{"compound": "Ag2AlCu", "space_group": "I-4m2", "method": "EAM (force field)", "shear modulus (Hill average) [GPa]": 37.74, "Young's modulus (Hill average) [GPa]": 102.7, "elastic constant C11 [GPa]": 151.8, "elastic constant C12 [GPa]": 111.8, "elastic constant C13 [GPa]": 107.0, "elastic constant C33 [GPa]": 154.2}
{"compound": "LiGa3", "space_group": "Pm-3m", "system": "on the lattice of LuGa3", "method": "MACE-MPA-0 (machine-learned potential)", "shear modulus (Hill average) [GPa]": 10.13, "Young's modulus (Hill average) [GPa]": 27.02, "elastic constant C11 [GPa]": 41.12, "elastic constant C12 [GPa]": 20.19, "elastic constant C44 [GPa]": 9.91, "Poisson's ratio (Hill average)": 0.334}